Compound  Space group  System  Method  Result
cubic Mg₄AlTaO₈  F4̄3m  W_Ta, 1 in 4  DFT-r2SCAN  a 8.359 Å; avg. dopant–NN distance (4 neighbors) 1.857 Å; atomic volume change ΔΩ/Ω0 -0.083 %
rhombohedral Al₈PAs₃Sb₄  R3m  Sn_Sb (site 1 of 4), 25% Sn  DFT-r2SCAN  a 4.142 Å; lattice parameter c 83.29 Å; avg. dopant–NN distance (4 neighbors) 2.696 Å; atomic volume change ΔΩ/Ω0 -0.035 %
tetragonal TiNbSe  P4/nmm  Br_Se, 1 in 8  r2SCAN+D3(BJ)  a 3.345 Å; lattice parameter c 9.883 Å; avg. dopant–NN distance (5 neighbors) 2.712 Å; atomic volume change ΔΩ/Ω0 0.771 %
ZrReS4  C2/m  -  r2SCAN+rVV10  a 11.85 Å; b-axis lattice constant 6.744 Å; lattice parameter c 6.331 Å; volumetric mass density 5.592 g/cm3; nearest-neighbor distance averaged over all atoms 2.427 Å; β (conventional cell) 107.7 °